DFT results

tetragonal Ca2Sn2SeS3 (I4/mmm) was studied in DFT (LDA) (remark: doubtful: it includes the strain energy of another functional's geometry), where its formation energy from the elements equals -1.4 eV atom⁻¹.

trigonal K2AgF3 (P-3m1) was studied in hybrid DFT (HSE06), where its formation energy from the elements equals -2.2 eV atom⁻¹.

Within PET-OMat-S (machine-learned potential), rhombohedral Pt2NiSi3 (R3m) is found to have a formation energy from the elements of -0.5 eV atom⁻¹.

Within DFT (PBEsol), orthorhombic CoPtO3 (Cmmm) is found to have a formation energy from the elements of -0.7 eV atom⁻¹.